Computed values

Within vdW-DF2, HfPt2Au (space group I4/mmm) is found to have a density of states within about 0.4 eV of the Fermi level of 0.339 states/eV per atom.

TlPbTeCl (space group R3m) was studied in MGGAC, where its hole mass (harmonic mean over directions) equals 0.349 m_e.